Computed values

compound, case, method, remark, result
unsupported (111) nanosheet comprising 5 cationic layers of orthorhombic Pca21-HfO2, "polar axis c, at +3% biaxial strain, bare", one-shot HSE06 on r²SCAN+rVV10 orbitals and geometries, not checked against measurements; the k-mesh can miss a band edge, IE (positive polar face) 6.89 eV; ionisation potential at the negatively polarised face 7.70 eV; electron affinity E_vac − E_C on the side with positive bound polarization charge 2.00 eV; χ (P⁻ surface) 2.81 eV; computed electronic band gap (counting any surface states) 4.9 eV
a free-standing (011) film of 3 cation layers cut from monoclinic (P21/c) Hf0.5Zr0.5O2, "Hf and Zr in alternate planes, bare", HSE06 on r²SCAN+rVV10 geometries, not checked against measurements; the k-mesh can miss a band edge, "surface ionization potential on the side where the vacuum level lies higher 7.99 eV; IP (surface with the lower vacuum level) 7.19 eV; depth of the conduction band minimum below the higher of the two surface vacuum levels 3.15 eV; electron affinity (E_vac − E_C), lower-E_vac surface 2.35 eV; computed electronic band gap (counting any surface states) 4.8 eV"